Calculated properties

compound	symmetry	system	method	remark	result
Ca2CuO3	Immm	(001) surface, 18.1 Å film	PBEsol	-	nearest-neighbor distance averaged over all atoms 2.049 angstrom; height difference between the highest and lowest nuclei in the film 15.91 angstrom; minimum atomic pair distance r_min 1.890 angstrom
monoclinic ZrO2(001) slab	-	7.8 Å thick layer	PBEsol	-	nearest-neighbor distance averaged over all atoms 1.997 angstrom; height difference between the highest and lowest nuclei in the film 7.200 angstrom; minimum atomic pair distance r_min 1.972 angstrom
NiCuO4(110) slab	Imma	4.0 Å thick layer	PBEsol	-	nearest-neighbor distance averaged over all atoms 1.800 angstrom; height difference between the highest and lowest nuclei in the film 2.661 angstrom; minimum atomic pair distance r_min 1.768 angstrom
Cd3SSe2(100) slab	I-4m2	4.3 Å thick layer	r2SCAN	-	nearest-neighbor distance averaged over all atoms 2.526 angstrom; height difference between the highest and lowest nuclei in the film 3.210 angstrom; minimum atomic pair distance r_min 2.460 angstrom
ordered In0.4Al0.6P(100) slab	Imm2	6.0 Å thick layer	PBEsol	-	nearest-neighbor distance averaged over all atoms 2.380 angstrom; height difference between the highest and lowest nuclei in the film 4.617 angstrom; minimum atomic pair distance r_min 2.322 angstrom
ordered AlP0.5As0.5(010) slab	Cm	7.9 Å thick layer	PBE	-	nearest-neighbor distance averaged over all atoms 2.382 angstrom; height difference between the highest and lowest nuclei in the film 6.553 angstrom; minimum atomic pair distance r_min 2.341 angstrom
VNi2	-	(001)-oriented film, approx. thickness 8 Å, Pt instead of the outermost Ni	PBEsol	-	nearest-neighbor distance averaged over all atoms 2.446 angstrom; separation of the outermost nuclei along the surface normal 6.466 angstrom; substituent–host nearest-neighbor distance in the film 2.567 angstrom
FeAl	-	(110) film, about 8 Å thick, with Rh for the outermost Al	PBEsol	-	nearest-neighbor distance averaged over all atoms 2.517 angstrom; separation of the outermost nuclei along the surface normal 7.080 angstrom; substituent–host nearest-neighbor distance in the film 2.531 angstrom
LiI	-	(001) film, about 15 Å thick, with Cu for the outermost Li	PBEsol	-	nearest-neighbor distance averaged over all atoms 2.747 angstrom; separation of the outermost nuclei along the surface normal 11.90 angstrom
tetragonal BaO2(001) slab	-	6.8 Å thick layer	r2SCAN	-	nearest-neighbor distance averaged over all atoms 1.881 angstrom; height difference between the highest and lowest nuclei in the film 4.919 angstrom; minimum atomic pair distance r_min 1.502 angstrom
SrFePdGe2(100) slab	I-4m2	6.4 Å thick layer	PBEsol	-	nearest-neighbor distance averaged over all atoms 2.548 angstrom; height difference between the highest and lowest nuclei in the film 4.454 angstrom; minimum atomic pair distance r_min 2.322 angstrom
PtCoO2	R-3m	(11-20) surface, 7.1 Å film	PBE	-	nearest-neighbor distance averaged over all atoms 1.909 angstrom; height difference between the highest and lowest nuclei in the film 5.675 angstrom; minimum atomic pair distance r_min 1.861 angstrom
orthorhombic BaBr2	Pnma	(001) surface, 9.9 Å film	r2SCAN	-	nearest-neighbor distance averaged over all atoms 3.216 angstrom; height difference between the highest and lowest nuclei in the film 8.589 angstrom; minimum atomic pair distance r_min 3.165 angstrom
NiSi(001) slab	Pmmn	14.0 Å thick layer	PBEsol	-	nearest-neighbor distance averaged over all atoms 2.326 angstrom; height difference between the highest and lowest nuclei in the film 12.54 angstrom; minimum atomic pair distance r_min 2.318 angstrom
Pb4SnS3Te2(010) slab	I4mm	6.2 Å thick layer	r2SCAN	-	nearest-neighbor distance averaged over all atoms 2.776 angstrom; height difference between the highest and lowest nuclei in the film 3.387 angstrom; minimum atomic pair distance r_min 2.654 angstrom
CeSi(010) slab	Pnma	5.8 Å thick layer	PBEsol	-	nearest-neighbor distance averaged over all atoms 2.699 angstrom; height difference between the highest and lowest nuclei in the film 3.925 angstrom; minimum atomic pair distance r_min 2.386 angstrom
Nb2Mo3(100) slab	C2/m	6.5 Å thick layer	PBE	-	nearest-neighbor distance averaged over all atoms 2.632 angstrom; height difference between the highest and lowest nuclei in the film 4.875 angstrom; minimum atomic pair distance r_min 2.591 angstrom
VFe2Co(110) slab	P4/mmm	6.1 Å thick layer	PBEsol	doubtful	nearest-neighbor distance averaged over all atoms 2.389 angstrom; height difference between the highest and lowest nuclei in the film 4.099 angstrom; minimum atomic pair distance r_min 2.357 angstrom
Ga2AlP3(100) slab	I-4m2	3.9 Å thick layer	PBEsol	-	nearest-neighbor distance averaged over all atoms 2.287 angstrom; height difference between the highest and lowest nuclei in the film 3.389 angstrom; minimum atomic pair distance r_min 2.281 angstrom
PbCdTe2(11-20) slab	R-3m	4.4 Å thick layer	PBEsol	-	nearest-neighbor distance averaged over all atoms 2.824 angstrom; height difference between the highest and lowest nuclei in the film 2.451 angstrom; minimum atomic pair distance r_min 2.776 angstrom
WCuAl4	Cmme	(110) surface, 6.7 Å film	PBEsol	-	nearest-neighbor distance averaged over all atoms 2.532 angstrom; height difference between the highest and lowest nuclei in the film 4.931 angstrom; minimum atomic pair distance r_min 2.476 angstrom
TiCu2(001) slab	Cmcm	4.4 Å thick layer	r2SCAN	-	nearest-neighbor distance averaged over all atoms 2.510 angstrom; height difference between the highest and lowest nuclei in the film 2.246 angstrom; minimum atomic pair distance r_min 2.492 angstrom
HfTi2(110) slab	C2/m	5.7 Å thick layer	LDA	-	nearest-neighbor distance averaged over all atoms 2.667 angstrom; height difference between the highest and lowest nuclei in the film 4.473 angstrom; minimum atomic pair distance r_min 2.542 angstrom
Co3Ag(100) slab	Pmmn	8.2 Å thick layer	PBEsol	-	nearest-neighbor distance averaged over all atoms 2.433 angstrom; height difference between the highest and lowest nuclei in the film 6.597 angstrom; minimum atomic pair distance r_min 2.376 angstrom
Cu2Te4BrCl	-	two-dimensional crystal	PBE	-	nearest-neighbor distance averaged over all atoms 2.466 angstrom; separation of the outermost nuclei along the surface normal 2.933 angstrom; b lattice parameter 8.218 angstrom; mean nearest-neighbour (NN) distance of chlorine for a coordination number of 2 2.321 angstrom; mean nearest-neighbour (NN) distance of bromine for a coordination number of 2 2.484 angstrom
NaNbSe2	P63/mmc	(11-20) surface, 8.8 Å film	PBEsol	-	nearest-neighbor distance averaged over all atoms 2.607 angstrom; height difference between the highest and lowest nuclei in the film 7.696 angstrom; minimum atomic pair distance r_min 2.425 angstrom
Lu2Pd2Pb(100) slab	P4/mbm	11.5 Å thick layer	r2SCAN	-	nearest-neighbor distance averaged over all atoms 2.832 angstrom; height difference between the highest and lowest nuclei in the film 9.797 angstrom; minimum atomic pair distance r_min 2.748 angstrom
Ge3C(11-20) slab	P3m1	7.3 Å thick layer	PBE	-	nearest-neighbor distance averaged over all atoms 2.098 angstrom; height difference between the highest and lowest nuclei in the film 6.971 angstrom; minimum atomic pair distance r_min 1.917 angstrom
Cd2SnO4	-	(010) film, about 10 Å thick, with Zn for the outermost Cd	PBEsol	-	nearest-neighbor distance averaged over all atoms 2.036 angstrom; substituent–host nearest-neighbor distance in the film 1.908 angstrom
CoFe(010) slab	Cmme	5.9 Å thick layer	PBEsol	-	nearest-neighbor distance averaged over all atoms 2.378 angstrom; height difference between the highest and lowest nuclei in the film 3.982 angstrom; minimum atomic pair distance r_min 2.356 angstrom
SrZn2Ag(110) slab	P4/mmm	12.1 Å thick layer	PBEsol	-	nearest-neighbor distance averaged over all atoms 2.791 angstrom; height difference between the highest and lowest nuclei in the film 10.70 angstrom; minimum atomic pair distance r_min 2.509 angstrom
ordered Cd0.2Hg0.8S(11-20) slab	R3m	6.2 Å thick layer	PBEsol	-	nearest-neighbor distance averaged over all atoms 2.479 angstrom; height difference between the highest and lowest nuclei in the film 4.468 angstrom; minimum atomic pair distance r_min 2.448 angstrom